C13H11BrN2O (space group P-1, #2) | r2SCAN+rVV10 shifted to the HSE06 gap | index of refraction at 589 nm along a principal axis tilted 28° from a: 1.70 | refractive index at 589 nm in a direction 26° from the b axis: 1.89 | n(589 nm) at 26° from c: 2.13
NaBiPo2 (space group R-3m, #166) | r2SCAN+rVV10 shifted to the HSE06 gap | ordinary index n_o at 589 nm (E ⊥ c): 5.70 | refractive index at 589 nm for light polarized along c: 5.07